Relaxed structures from a DFT study of In on Hf's site near the interface of amorphous HfO2 on amorphous In3GaZn2O8

They can include metastable forms and reference structures, such as a clean host or a free molecule. Learned potentials proposed many of the starting structures, and made any amorphous part.

A periodic cell (Ga10Hf40In30O160Zn20), relaxed in r2SCAN:
260
Lattice="11 0 0 0 11 0 0 0 26.6804" pbc="T T T"
O 4.32 5.935 0.291
In 1.629 9.321 0.33
O 3.512 8.514 0.518
O 5.045 0.144 0.655
Ga 0.852 4.073 0.714
O 10.495 5.364 0.847
In 9.619 1.833 0.981
O 0.404 7.761 1.089
Zn 5.013 2.038 1.171
O 6.966 5.342 1.419
Zn 6.886 7.45 1.412
O 7.438 9.671 1.423
O 8.846 7.339 1.504
In 9.597 9.374 1.846
O 0.55 2.634 1.875
O 1.964 5.06 1.939
In 4.792 9.569 2.037
O 0.666 10.217 1.964
In 3.689 6.522 2.125
In 1.8 0.989 2.219
Zn 7.206 0.404 2.32
In 8.871 5.282 2.309
Ga 0.752 6.456 2.386
O 9.212 0.407 2.49
O 3.527 2.205 2.475
O 6.413 2.288 2.55
Zn 6.018 4.162 2.596
O 9.114 3.215 2.737
O 5.372 7.665 2.727
O 3.1 10.435 3.04
O 2.143 7.385 3.216
Zn 3.023 3.842 3.368
O 4.597 5.064 3.481
O 10.525 5.885 3.631
O 5.798 10.713 3.576
Zn 4.311 0.932 3.846
In 1.539 9.236 3.844
O 10.266 9.056 3.917
Zn 7.782 2.419 3.991
In 10.95 3.48 3.988
O 0.687 1.341 4.233
O 7.869 5.61 4.211
In 9.971 0.12 4.549
In 5.758 6.609 4.691
In 9.242 7.355 4.721
O 1.836 3.921 4.86
O 7.274 8.093 4.874
O 8.028 0.689 4.972
In 6.664 9.945 5.376
O 3.522 1.421 5.478
O 7.034 3.09 5.68
O 9.763 3.696 5.668
O 3.861 6.903 5.749
Ga 8.056 4.659 5.858
O 1.883 9.137 5.893
In 1.55 1.398 6.217
In 2.608 5.265 6.27
O 6.301 5.488 6.363
O 4.755 9.726 6.394
O 10.754 0.109 6.536
O 9.873 8.002 6.588
Ga 3.427 8.434 6.658
Ga 4.247 0.45 6.873
Zn 5.474 3.577 6.861
In 7.636 1.448 6.977
Zn 0.31 9.216 7.008
O 7.502 10.369 7.25
O 5.571 1.569 7.439
O 3.8 4.184 7.533
O 8.775 5.368 7.463
O 0.981 5.593 7.471
In 10.534 4.037 7.694
O 2.716 0.418 7.87
O 0.848 2.361 7.966
Ga 9.123 7.109 7.963
O 9.074 2.343 8.126
Zn 6.454 6.031 8.165
O 3.007 8.099 8.481
In 10.342 0.609 8.574
O 6.356 4.051 8.806
O 7.526 7.594 8.789
O 0.538 9.767 8.909
Zn 1.384 6.693 9.012
In 7.043 9.716 9.136
O 10.381 7.039 9.311
Zn 5.413 1.312 9.426
Zn 2.125 2.066 9.394
In 2.644 9.984 9.453
In 4.356 4.447 9.567
O 4.908 10.388 9.643
O 7.275 1.156 9.745
In 8.02 3.347 9.791
O 10.039 4.27 9.835
O 5.333 6.395 9.771
O 9.09 10.031 9.768
O 4.003 2.447 9.931
O 2.679 5.641 10.201
Ga 10.53 8.795 10.293
O 10.457 1.226 10.538
In 3.733 7.405 10.603
O 2.319 0.521 10.781
Ga 9.792 5.926 10.822
O 1.304 7.901 10.759
In 6.994 7.076 11.029
O 1.663 3.015 11.211
O 7.994 5.27 11.204
O 6.597 9.103 11.184
In 8.563 0.563 11.264
O 9.16 7.673 11.371
In 10.624 3.059 11.618
Ga 5.1 10.135 11.594
O 3.492 9.137 11.681
O 8.513 2.689 11.806
Zn 0.764 0.387 11.861
In 3.566 1.952 11.971
O 4.052 4.08 12.117
In 2.061 4.861 12.083
O 10.849 9.686 12.104
O 10.883 5.255 12.214
O 5.431 0.893 12.272
O 5.288 6.793 12.479
In 1.408 8.349 12.801
Zn 8.104 4.239 12.922
O 8.081 10.689 13.048
In 9.158 8.797 13.135
O 10.856 1.519 13.182
Ga 5.02 5.135 13.218
O 2.268 6.478 13.468
O 2.643 1.018 13.625
O 5.217 9.863 13.72
O 6.418 4.094 13.77
Zn 5.84 8.024 13.903
O 1.263 3.907 13.987
O 10.717 7.562 13.962
O 7.699 7.687 14.038
Hf 6.382 0.42 14.191
O 9.253 4.669 14.423
Hf 0.106 5.646 14.397
Zn 3.393 10.373 14.352
Zn 9.8 0.722 14.658
Hf 1.215 2.053 14.715
O 2.267 8.773 14.739
O 4.355 5.281 14.986
O 5.212 1.916 15.118
O 8.106 0.428 15.383
Hf 3.138 6.926 15.362
O 0.491 10.94 15.39
Zn 8.349 6.644 15.457
O 4.904 7.95 15.624
O 10.433 2.414 15.687
Hf 5.836 3.878 15.723
O 1.555 5.82 15.97
O 5.909 10.788 16.22
O 2.474 2.331 16.329
O 7.004 5.415 16.332
O 10.064 5.95 16.297
O 3.146 10.727 16.321
O 7.513 2.791 16.372
Hf 9.288 3.878 16.398
Hf 1.386 9.728 16.618
Hf 4.383 1.191 16.886
O 7.676 7.899 16.992
Hf 5.84 8.892 17.109
Hf 7.802 0.904 17.29
O 2.563 7.804 17.322
O 10.859 8.283 17.343
O 4.71 3.379 17.35
O 0.159 4.05 17.647
O 9.493 10.662 17.63
Hf 0.672 6.405 17.707
Hf 2.026 3.274 17.992
O 8.629 4.609 18.203
O 9.225 2.023 18.302
Hf 7.133 6.031 18.273
Hf 9.09 8.768 18.255
O 5.975 1.252 18.405
O 5.327 7.359 18.351
O 4.529 9.865 18.474
O 7.267 9.956 18.476
O 1.284 10.63 18.475
O 2.229 5.143 18.775
O 3.47 1.877 18.858
Hf 10.453 0.513 19.241
O 0.916 2.047 19.155
Hf 3.595 8.098 19.23
Hf 5.298 3.114 19.409
Hf 10.034 3.628 19.438
O 5.995 4.91 19.352
O 8.386 7.174 19.441
O 10.67 5.814 19.514
O 1.44 7.646 19.682
Hf 6.014 10.577 19.941
O 10.005 9.45 19.959
Hf 2.425 0.59 20.061
O 6.738 2.457 20.581
O 2.732 9.618 20.637
O 9.837 1.899 20.733
O 8.683 4.463 20.704
Hf 1.512 5.737 20.651
O 3.615 6.645 20.676
O 5.173 8.957 20.817
O 0.633 0.114 21.016
O 4.479 0.709 21.012
O 0.495 3.952 21.027
O 4.254 3.697 21.113
Hf 9.286 6.306 21.111
Hf 0.693 9.005 21.138
O 7.411 10.643 21.305
O 2.326 1.873 21.701
O 0.087 6.953 21.867
Hf 7.509 3.497 22.043
Hf 0.346 2.111 22.091
O 8.036 7.577 22.057
Hf 4.38 5.514 22.188
O 4.418 0.124 22.381
O 6.383 5.181 22.396
Hf 3.934 9.002 22.424
O 2.257 5.622 22.535
Hf 8.229 9.495 22.621
Hf 4.144 2.296 22.701
O 1.986 8.528 22.748
O 10.233 9.358 22.761
O 8.841 5.305 23.048
O 4.807 7.339 23.199
O 6.162 2.387 23.272
O 8.897 2.578 23.292
O 0.615 0.653 23.718
O 3.994 4.091 23.662
O 0.449 3.224 23.794
Hf 7.269 6.569 23.791
Hf 1.324 6.88 23.81
O 7.256 8.634 24.2
O 8.596 10.887 24.21
O 3.278 1.616 24.458
Hf 9.741 4.176 24.548
O 3.935 9.405 24.531
Hf 7.526 1.696 24.68
Hf 10.507 10.216 24.662
O 6.079 0.211 24.917
O 10.93 5.889 24.871
O 5.737 5.852 24.997
O 2.822 6.416 25.001
O 0.615 8.506 25.2
Hf 1.176 1.832 25.296
O 8.409 6.246 25.449
Hf 4.141 0.124 25.519
O 8.012 3.522 25.463
Hf 4.506 7.522 25.518
Hf 3.85 4.475 25.639
Hf 7.348 9.896 26.035
O 9.298 9.118 26.146
O 10.838 0.508 26.176
O 10.601 3.065 26.159
O 2.179 3.528 26.189
Zn 6.757 4.71 26.311
Hf 10.028 7.101 26.338
O 5.218 3.24 26.373
O 6.067 8.346 26.483
O 2.353 0.385 26.564
O 7.955 0.955 26.581

A periodic cell (Ga20Hf79In61O320Zn40, charge +1), relaxed in HSE06:
520
Lattice="11 11 0 -11 11 0 0 0 26.6804" pbc="T T T"
In 1.712 9.265 0.264
O 4.329 16.912 0.275
In 1.647 20.333 0.29
O 4.347 5.848 0.358
O 5.031 11.065 0.535
O -7.529 8.443 0.592
Ga 0.837 4.077 0.733
O 3.479 8.331 0.727
O -5.791 11.115 0.706
Ga 0.842 15.098 0.741
O -0.49 5.389 0.9
O -0.48 16.423 0.92
In -1.362 1.835 0.959
In -1.354 12.839 0.966
O 0.42 7.785 1.098
Zn 5.04 12.918 1.104
O 0.381 18.832 1.115
Zn -5.966 12.999 1.18
O -3.98 5.364 1.413
Zn 6.891 7.413 1.433
Zn -4.094 7.469 1.42
O -3.968 16.333 1.442
O -2.129 7.356 1.55
O -3.516 9.652 1.456
O 7.426 9.705 1.466
O -2.155 18.375 1.557
In -1.39 9.417 1.79
In -1.409 20.41 1.811
O 0.579 2.633 1.923
O 1.955 5.082 1.94
O 0.687 10.225 1.896
In 1.896 11.956 1.949
O 0.616 13.612 1.903
O 1.951 16.101 1.94
In -6.21 9.562 2.004
In 4.848 9.56 1.97
O 0.664 21.25 1.954
In 3.659 6.574 2.138
In -9.136 11.989 2.053
In 3.663 17.575 2.06
Zn -3.836 11.426 2.212
In -2.117 5.286 2.334
Zn 7.204 11.444 2.304
Ga 0.729 6.46 2.382
O 3.551 13.175 2.444
Zn 5.923 15.154 2.379
In -2.093 16.296 2.359
Ga 0.73 17.487 2.38
O -1.788 11.441 2.487
O 9.221 11.435 2.484
O -7.455 13.195 2.497
O -4.545 13.339 2.546
O 6.437 13.31 2.502
Zn -5.018 15.189 2.539
O -5.646 7.676 2.74
O -1.849 3.231 2.77
O 5.378 7.67 2.772
O -1.811 14.235 2.774
O 3.099 10.428 2.937
O -7.913 10.442 2.985
O 2.129 18.412 3.199
Zn 3.018 3.874 3.295
O 2.094 7.37 3.273
Zn 3.027 14.862 3.252
O 4.609 16.079 3.396
O 4.602 5.087 3.473
O -0.506 5.962 3.639
O -5.226 10.735 3.567
O 5.759 10.739 3.557
In 1.513 9.265 3.699
O -0.503 17.027 3.65
In 1.499 20.265 3.724
O -0.756 9.103 3.88
Zn -6.768 11.881 3.88
Zn 4.197 11.875 3.859
O -0.775 20.126 3.905
In -0.017 3.416 4.001
Zn -3.21 13.422 3.978
Zn 7.743 13.469 3.972
In 0.009 14.35 4.004
O -3.103 5.644 4.239
O -3.107 16.644 4.245
O 0.658 1.319 4.297
O 0.653 12.279 4.304
In -1.077 11.123 4.519
In 9.929 11.158 4.522
In -5.254 6.593 4.645
In 5.75 6.62 4.69
In -1.784 7.392 4.661
O 1.848 15.022 4.735
In -1.783 18.409 4.685
O 1.834 4.028 4.771
O -3.745 8.111 4.845
O 7.261 8.123 4.88
O 7.995 11.705 4.949
O -2.995 11.687 4.97
In -4.382 9.948 5.327
In 6.617 9.966 5.327
O -7.545 12.335 5.53
O 3.448 12.326 5.521
O -1.208 3.694 5.649
O -1.196 14.684 5.638
O 3.81 6.93 5.681
O 1.822 9.317 5.749
O -3.935 14.104 5.689
O 7.056 14.114 5.692
O 3.807 17.91 5.663
O -9.18 9.272 5.761
Ga -2.921 4.673 5.857
Ga -2.912 15.661 5.853
In 2.594 5.281 6.237
In 2.589 16.261 6.22
O -4.694 5.536 6.341
O -6.283 9.712 6.328
O 4.723 9.721 6.325
In -9.487 12.148 6.257
In 1.509 12.085 6.258
O -4.686 16.527 6.355
O -1.12 7.903 6.546
Ga -7.663 8.464 6.526
Ga 3.329 8.49 6.523
O -0.374 11.013 6.529
O 10.648 11.04 6.524
O -1.116 18.918 6.565
Ga -6.764 11.403 6.928
Ga 4.243 11.414 6.924
Zn -5.497 14.599 6.875
Zn 5.499 14.606 6.878
Zn 0.287 9.154 6.978
In -3.391 12.429 6.963
In 7.613 12.442 6.962
Zn 0.291 20.172 6.982
O -3.584 10.362 7.213
O 7.427 10.376 7.208
O -5.45 12.573 7.405
O 5.553 12.582 7.401
O 3.833 4.27 7.497
O -2.204 5.301 7.468
O 1.01 5.51 7.496
O 3.827 15.271 7.496
O -2.19 16.296 7.457
O 1.01 16.497 7.486
In -0.435 3.972 7.671
In -0.433 14.955 7.664
O 0.841 2.252 7.93
Ga -1.861 7.033 7.946
O -8.288 11.283 7.923
O 2.721 11.271 7.92
O 0.836 13.229 7.917
Ga -1.85 18.024 7.951
O -1.923 2.31 8.074
O -1.931 13.303 8.076
Zn -4.648 6.06 8.162
Zn -4.635 17.046 8.177
O 2.806 8.105 8.251
O 2.82 19.1 8.264
In -0.71 11.566 8.569
In 10.297 11.578 8.569
O 7.539 7.541 8.746
O -3.471 7.552 8.744
O -4.669 15.077 8.813
O 6.327 15.091 8.809
O 0.461 9.75 8.865
O 0.463 20.759 8.87
Zn 1.467 6.715 8.99
Zn 1.468 17.709 8.975
In 7.026 9.643 9.081
In -3.978 9.658 9.094
O -0.6 7.011 9.293
O -0.586 18.009 9.296
Zn -5.583 12.322 9.416
Zn 5.42 12.324 9.416
Zn -8.871 12.922 9.364
Zn 2.124 12.917 9.353
In 4.301 4.461 9.543
In -8.4 9.782 9.532
In 2.597 9.772 9.531
In 4.299 15.462 9.543
O -5.998 10.388 9.585
O 5.021 10.39 9.569
O -1.974 10.03 9.743
O 9.025 10.038 9.734
O -3.717 12.242 9.73
O 7.286 12.278 9.723
In -2.984 14.35 9.749
In -2.984 3.368 9.75
O -0.964 4.23 9.798
O -5.742 6.421 9.817
O 5.266 6.411 9.832
O -0.972 15.228 9.793
O -7.019 13.452 9.895
O 3.975 13.451 9.882
O 2.658 5.647 10.258
Ga -0.51 8.789 10.263
O 2.652 16.649 10.253
Ga -0.505 19.794 10.261
O -0.577 1.185 10.526
O -0.582 12.184 10.521
O 1.313 8.024 10.718
O 2.309 11.435 10.743
O 1.334 19.036 10.716
Ga -1.199 5.894 10.786
O -8.685 11.437 10.756
Ga -1.203 16.893 10.785
In -4.001 7.042 10.972
In 7.002 7.04 10.986
In 3.778 7.169 11.136
In 3.765 18.189 11.103
O 1.649 2.954 11.193
O -2.994 5.26 11.164
O -4.369 9.059 11.166
O 6.632 9.052 11.155
In 8.51 11.581 11.236
O 1.642 13.955 11.186
O -2.995 16.257 11.176
O -1.841 7.649 11.331
In -2.483 11.571 11.253
O -1.838 18.654 11.323
O 3.568 9.135 11.535
Ga -5.844 10.127 11.537
Ga 5.157 10.122 11.523
In -0.388 3.016 11.58
O -7.43 9.141 11.572
In -0.396 14.018 11.572
O -2.479 2.699 11.774
Zn 0.75 11.372 11.847
O -2.49 13.694 11.768
Zn -10.249 11.376 11.853
In -7.444 12.912 11.929
In 3.553 12.911 11.916
O 4.04 4.053 12.12
In 2.033 4.772 12.115
O -0.206 9.676 12.095
O 4.034 15.055 12.104
In 2.025 15.774 12.108
O -0.202 20.678 12.089
O -0.124 5.217 12.181
O -5.58 11.874 12.237
O 5.417 11.875 12.21
O -0.131 16.222 12.174
O -5.613 6.737 12.525
O 5.405 6.724 12.551
In 1.312 8.309 12.79
In 1.316 19.315 12.791
Zn -2.943 4.207 12.903
Zn -2.966 15.193 12.906
O -2.947 10.69 13.028
O 8.05 10.692 13.005
In -1.887 8.785 13.085
In -1.885 19.795 13.075
O -0.138 1.523 13.174
O 2.596 6.587 13.18
O -0.174 12.513 13.155
O 2.573 17.582 13.196
Ga 4.98 5.073 13.28
Ga 4.975 16.084 13.255
O -8.358 12.018 13.594
O 2.615 12.008 13.562
O -5.786 9.858 13.706
O 5.202 9.856 13.666
O -4.622 15.036 13.808
O 6.396 15.093 13.784
O -0.305 7.478 13.871
Zn -5.128 8.038 13.94
O -0.31 18.484 13.866
O 1.263 3.931 13.981
Zn 5.87 8.05 13.959
O 1.231 14.935 13.96
O -3.272 7.723 14.093
O 7.726 7.742 14.086
Hf -4.639 11.417 14.213
Hf 6.365 11.414 14.187
Zn -7.623 10.364 14.341
Zn 3.374 10.368 14.318
O -1.806 4.607 14.426
Hf -0.015 5.571 14.383
O -1.824 15.61 14.418
Hf -0.033 16.575 14.378
Hf 1.223 2.035 14.716
O 2.233 8.766 14.657
Zn -1.209 11.736 14.69
Zn 9.803 11.75 14.686
Hf 1.19 13.033 14.679
O 2.223 19.765 14.671
O 4.323 5.282 15.018
O 4.317 16.283 14.994
O -5.811 12.893 15.149
O 5.214 12.924 15.08
Hf 3.145 6.992 15.338
Hf 3.125 17.966 15.324
O -10.496 10.959 15.394
O 0.496 10.961 15.396
O 8.088 11.449 15.363
O -2.92 11.456 15.383
Zn -2.699 6.675 15.547
Zn -2.713 17.692 15.532
O -6.114 7.955 15.632
O -0.542 2.444 15.666
O 4.901 7.974 15.656
O -0.566 13.45 15.656
O 1.5 5.92 15.826
Hf -5.196 14.866 15.777
Hf 5.831 14.888 15.754
O 1.475 16.912 15.84
O -5.096 10.772 16.234
O 5.884 10.778 16.177
O 2.465 13.382 16.227
O -0.969 5.925 16.271
O -7.866 10.7 16.306
O 3.133 10.719 16.278
O -8.542 13.315 16.334
O -1.005 16.943 16.264
Hf -1.729 3.854 16.438
O -4.039 5.432 16.384
O -3.535 13.786 16.413
O 7.499 13.8 16.369
Hf -1.764 14.864 16.433
O -4.038 16.419 16.36
Hf -9.631 9.73 16.653
Hf 1.385 9.742 16.66
Hf 4.347 12.22 16.834
Hf -6.635 12.159 16.918
O -3.339 7.91 17.038
O 7.633 7.917 17.046
Hf -5.176 8.88 17.146
Hf 5.807 8.945 17.184
O 2.52 7.827 17.274
Hf -3.22 11.893 17.314
Hf 7.779 11.912 17.287
O 4.697 14.383 17.334
O 2.515 18.819 17.281
O -0.17 8.278 17.36
O -6.341 14.356 17.374
O -0.199 19.29 17.356
O 0.18 4.084 17.63
O 9.464 10.685 17.645
O 0.112 15.1 17.603
Hf 0.68 6.405 17.651
O -1.538 10.668 17.662
Hf 0.632 17.411 17.663
Hf 1.988 14.303 17.907
Hf 2.045 3.282 17.996
O -1.751 2.07 18.245
O -2.357 4.64 18.217
O -2.393 15.64 18.22
Hf -3.914 6.002 18.346
Hf -1.921 8.771 18.312
O 5.947 12.267 18.315
O -1.771 13.057 18.258
Hf -3.9 17.056 18.304
Hf -1.963 19.809 18.306
O -5.695 7.354 18.378
O 5.314 7.404 18.415
O -5.039 12.242 18.432
O -6.489 9.866 18.478
O 4.497 9.902 18.513
O -3.759 9.952 18.505
O 7.221 10.016 18.499
O -9.736 10.654 18.473
O 1.29 10.671 18.464
O 2.211 5.178 18.729
O 3.36 12.898 18.668
O 2.17 16.165 18.709
O -7.544 12.865 18.868
O 0.887 13.122 19.125
Hf -0.554 0.554 19.23
O 0.916 2.076 19.152
Hf -0.519 11.549 19.229
Hf -7.418 8.098 19.291
O 5.979 15.811 19.349
O -5.029 15.892 19.329
Hf -0.949 3.675 19.438
Hf 3.618 8.157 19.363
Hf 5.244 13.989 19.432
Hf -0.972 14.658 19.438
O -0.303 5.881 19.503
O -2.648 7.181 19.483
Hf -5.723 14.106 19.451
O -0.343 16.843 19.506
O -2.642 18.194 19.478
O 1.511 7.72 19.738
O 1.445 18.674 19.693
O -0.97 9.473 19.976
Hf -5.027 10.555 19.97
Hf 5.902 10.704 20.017
O -1.004 20.486 19.972
Hf -8.597 11.61 20.096
Hf 2.498 11.682 20.077
O 6.824 13.435 20.505
Hf 1.535 5.79 20.641
O -4.274 13.47 20.611
Hf 1.506 16.757 20.631
O 3.586 17.578 20.641
O -1.165 1.948 20.705
O -2.279 4.506 20.725
O 3.635 6.585 20.654
O -8.309 9.644 20.672
O 2.722 9.718 20.725
O 4.514 12.034 20.713
O -1.174 12.923 20.711
O -2.32 15.478 20.729
O -5.906 8.941 20.818
O 5.08 9.046 20.903
O 0.506 3.994 21.018
O -10.398 11.15 21.013
O 0.641 11.18 20.996
O -6.547 11.704 21.036
O 0.47 14.979 21.029
Hf -1.687 6.347 21.127
O 4.28 14.672 21.131
Hf -1.725 17.322 21.125
Hf 0.712 9.077 21.181
O -6.739 14.716 21.154
Hf 0.672 20.026 21.156
O -3.644 10.605 21.344
O 7.343 10.641 21.354
O -8.695 12.9 21.707
O 2.301 12.922 21.711
O 0.114 6.994 21.876
O 0.083 17.965 21.861
Hf 7.497 14.48 21.986
Hf 0.326 2.151 22.086
O -2.943 7.609 22.088
Hf 0.32 13.136 22.077
Hf -3.524 14.528 22.064
O -2.965 18.595 22.096
Hf 4.376 5.577 22.245
Hf 4.39 16.457 22.182
O -4.586 5.191 22.383
O -6.602 11.153 22.38
O -4.622 16.234 22.412
O 2.259 5.669 22.543
Hf -7.094 9.018 22.498
O 2.246 16.619 22.526
Hf 3.901 9.173 22.577
Hf 8.2 9.516 22.647
Hf -2.777 9.518 22.675
Hf 4.154 13.149 22.654
Hf -6.878 13.323 22.736
O 1.965 8.587 22.812
O -0.769 9.407 22.796
O 1.962 19.527 22.769
O -0.786 20.374 22.776
O -2.12 5.358 23.062
O 4.224 11.054 23.116
O -2.176 16.332 23.074
O -6.211 7.33 23.18
O 6.198 13.36 23.249
O -2.091 2.617 23.27
O 4.776 7.402 23.267
O -4.854 13.424 23.313
O -2.137 13.611 23.306
O 4.053 15.064 23.639
O 0.568 0.681 23.708
O 3.994 4.126 23.685
O 0.606 11.692 23.72
O 0.442 3.252 23.811
Hf -3.71 6.569 23.78
Hf 1.347 6.905 23.832
O 0.399 14.252 23.809
Hf -3.739 17.598 23.818
Hf 1.333 17.86 23.806
O -2.384 10.911 24.249
O 8.607 10.906 24.223
O -3.715 8.621 24.255
O 7.263 8.653 24.254
O -7.821 12.701 24.447
Hf -1.268 4.217 24.547
O 3.202 12.827 24.548
O -7.061 9.355 24.553
Hf -1.296 15.215 24.569
Hf -0.481 10.266 24.689
Hf -3.485 12.704 24.698
Hf 7.552 12.708 24.658
Hf -0.5 21.24 24.663
O 3.74 9.235 24.844
O -0.058 5.925 24.899
O -4.852 11.186 24.895
O -0.073 16.916 24.906
O 5.747 5.848 25.023
O -5.244 5.876 24.986
O 6.137 11.22 24.951
O 2.829 17.4 25.002
O 2.807 6.362 25.069
O 0.607 8.531 25.231
O 0.599 19.525 25.223
Hf 1.181 1.865 25.262
Hf 4.127 11.142 25.272
Hf 1.175 12.926 25.256
O -2.975 3.525 25.458
O -2.571 6.23 25.47
Hf -6.491 7.522 25.5
In -6.828 11.189 25.529
O -2.984 14.526 25.501
O -2.578 17.259 25.477
Hf 4.493 7.457 25.609
Hf 3.856 15.443 25.6
Hf 3.833 4.437 25.663
Hf -3.692 9.907 26.056
Hf 7.309 9.918 26.072
O -0.145 0.537 26.18
O -0.401 3.103 26.197
O 2.17 3.51 26.249
O -1.688 9.152 26.19
O -0.15 11.594 26.187
O -0.407 14.144 26.215
O 2.161 14.58 26.23
O -1.706 20.157 26.199
Zn -4.216 4.753 26.283
Zn -4.257 15.7 26.329
Hf -0.971 7.122 26.36
O -5.777 14.234 26.416
Hf -0.973 18.133 26.359
O -4.967 8.363 26.542
O 2.377 11.324 26.513
O 5.233 14.304 26.475
O 6.052 8.342 26.564
O -8.654 11.384 26.624
O -3.035 11.977 26.629
O 7.976 11.98 26.605
